{"formula": "monoclinic La2S3", "sg": "#12", "case": "neutral native S interstitial, La-rich environment, 30 atoms per supercell", "xc": "r²SCAN+D3(BJ)", "formation energy [eV]": 4.21}
{"formula": "trigonal As4Ca3Cu2Mn2", "sg": "#164", "case": "neutral vacant Ca site (12-fold site), 33 atoms per supercell, pure elements as reference", "xc": "r²SCAN", "formation energy [eV]": 3.79}
{"formula": "rhombohedral AsCaLaSe", "sg": "#160", "case": "neutral vacant Se site, 28 atoms per supercell, pure elements as reference", "xc": "r²SCAN", "formation energy [eV]": 4.97}
{"formula": "monoclinic Au8CaPt4", "sg": "#12", "case": "neutral vacant Au site (next to 5 Au, 1 Ca and 4 Pt), 26 atoms per supercell, pure elements as reference", "xc": "PET-OMAD-S (machine-learned potential)", "formation energy [eV]": 0.84}
{"formula": "monoclinic Al8MgNi4", "sg": "#12", "case": "neutral Ni-on-Al antisite (10-fold site), 26 atoms per supercell, pure elements as reference", "xc": "GGA-PBEsol", "formation energy [eV]": -0.38}
{"formula": "orthorhombic ordered In0.5Ga0.5P0.75As0.25", "sg": "#38", "case": "neutral P-on-In antisite, 32 atoms per supercell, pure elements as reference", "xc": "r²SCAN", "formation energy [eV]": 2.65}
{"formula": "tetragonal Bi2InSr", "sg": "#123", "case": "neutral native Sr interstitial, 32 atoms per supercell, pure elements as reference", "xc": "HSE", "remark": "doubtful: it includes the strain energy of another functional's geometry", "formation energy [eV]": -0.81}
{"formula": "V13Pd3", "sg": "Amm2", "case": "neutral V vacancy (site 1 of 7), 32-atom cell, V-rich", "xc": "vdW-DF3-opt1", "remark": "doubtful: it includes the strain energy of another functional's geometry", "formation energy [eV]": 2.73}